Computed values

When a vacancy of Hf in HfO2 (space group Pca21) (charge -1, spin 1/2, about C1 symmetry, nucleus: O with 1 O at 1.32 Å and 2 Hf at 2.26 to 2.39 Å, 1.32 Å from the atom with the most spin) is calculated with PBEsol on HSE06 geometries (remark: the state is in doubt; the electron may be partly the host's own), the ¹⁷O A_iso is -23.2 MHz, the ¹⁷O axial hyperfine parameter b with A∥ = a + 2b is -55.9 MHz, the C_Q(¹⁷O) is -13.4 MHz and the spin density integrated over the atom's Voronoi cell is 0.328 electrons.